DFT results

BMoO₃ (space group R-3c), double counting: following, bands: r2scan, kelvin: 600 / r²SCAN+DMFT at 600 K, paramagnetic / calculated energy gap of the paramagnetic state from dynamical mean-field theory: 2.3 eV / largest PM-state long-lived site magnetic moment along one axis calculated with DMFT: 2.90 Bohr magnetons / largest unscreened (instantaneous) local moment along one axis within DMFT: 3.00 Bohr magnetons
Co2Ge3S8 (space group P-4), double counting: following, bands: pbesol, kelvin: 600 / PBEsol+DMFT at 600 K, paramagnetic / calculated energy gap of the paramagnetic state from dynamical mean-field theory: 1.9 eV / largest PM-state long-lived site magnetic moment along one axis calculated with DMFT: 2.77 Bohr magnetons / largest unscreened (instantaneous) local moment along one axis within DMFT: 2.82 Bohr magnetons
NiO₂Rb (space group P-1), double counting: following, bands: r2scan, kelvin: 600 / r²SCAN+DMFT at 600 K, paramagnetic / calculated energy gap of the paramagnetic state from dynamical mean-field theory: 1.3 eV / largest PM-state long-lived site magnetic moment along one axis calculated with DMFT: 0.97 Bohr magnetons / largest unscreened (instantaneous) local moment along one axis within DMFT: 1.30 Bohr magnetons
BaLa₂MoO₆ (space group P2₁), double counting: following, bands: pbesol, kelvin: 600 / PBEsol+DMFT at 600 K, paramagnetic / calculated energy gap of the paramagnetic state from dynamical mean-field theory: 0.4 eV / largest PM-state long-lived site magnetic moment along one axis calculated with DMFT: 1.77 Bohr magnetons / largest unscreened (instantaneous) local moment along one axis within DMFT: 2.13 Bohr magnetons